crystal & space group & method & remark & formation energy [eV per atom] \\
\hline
Cs₂AgAuTe₂ & P6̄m2 & WC & - & -0.70 \\
MoIr & Pmma & MACE-MPA-0 (machine-learned potential) & - & -0.29 \\
La₃FeInS₇ & P6₃ & GGA-PBEsol & not the ground state & -1.56 \\
KHCO3 & P-1 & TM & doubtful: it includes the strain energy of another functional's geometry & -1.55 \\
BaCd3O4 & Cmmm & r2SCAN meta-GGA & - & -1.56 \\
MgAu₂Ga & P6₃/mmc & DFT-LDA & doubtful: it includes the strain energy of another functional's geometry & -0.48 \\
Sr₄BiBr₅ & C2/m & r2SCAN meta-GGA & - & -2.18 \\
Pb4Rh2Au2CN & I4/mmm & MACE-MPA-0 (machine-learned potential) & - & 0.36 \\
InBSb₂ & P3m1 & HSE06 hybrid DFT & doubtful: it includes the strain energy of another functional's geometry & 0.32 \\
Ni2Cu7 & Immm & GGA-PBEsol & - & 0.01 \\
IrAlF₆ & R3̄ & GGA-PBEsol & - & -2.35 \\
Ga₇AlTe₂Se₆ & P3m1 & mBEEF & doubtful: it includes the strain energy of another functional's geometry & -0.56 \\
FeCo₆Sb & P4/mmm & r2SCAN meta-GGA & doubtful: it includes the strain energy of another functional's geometry & 0.11 \\
Tl₅Br₄I & C2/m & SCAN & doubtful: it includes the strain energy of another functional's geometry & -0.96 \\
K3SiCl7 & P4/mbm & SevenNet-l3i5 (machine-learned potential) & - & -1.55 \\
Ge₄SPoTe₂ & Fmm2 & GGA-PBEsol & - & -0.07 \\
InGaPSb & P3m1 & HSE06 hybrid DFT & - & -0.28 \\
Pb₄GeTe₅ & R3̄m & GGA-PBEsol & - & -0.31 \\
CrMn₂Pt & Fm3̄m & DFT-LDA & doubtful & 0.14 \\
Lu2Hf2O7 & C2/m & LAK & doubtful: it includes the strain energy of another functional's geometry & -3.86 \\
Sn₃Cl₂Br₄ & P3̄m1 & DFT-LDA & - & -1.12 \\
CuZn₂AlTe₄ & Aem2 & GGA-PBEsol & - & -0.34 \\
La4RhAg3 & Pmm2 & HSE06 hybrid DFT & - & -0.43 \\
La4SbP2Te & P2/m & r2SCAN+SOC & - & -1.80 \\
Hf₃Pb & Pm3̄m & PET-OMat-S (machine-learned potential) & - & 0.00 \\
WTi₂O₆ & C2 & GGA-PBEsol & - & -2.46 \\
Sn₂NbVO₈F₂ & Cm & r2SCAN meta-GGA & - & -2.39 \\
Al₄N₂AsSb & P4̄m2 & WC & doubtful: it includes the strain energy of another functional's geometry & -0.47 \\
UCo₂ & Fd3̄m & DFT-LDA & doubtful: it includes the strain energy of another functional's geometry & -0.27 \\
In₂ZrBr₆ & R3̄ & GGA-PBEsol & doubtful: it includes the strain energy of another functional's geometry & -1.22 \\
NbWOs₆ & P3̄m1 & PET-OMat-S (machine-learned potential) & - & -0.08 \\
Hf8Cr & I4/mmm & r2SCAN meta-GGA & - & 0.24 \\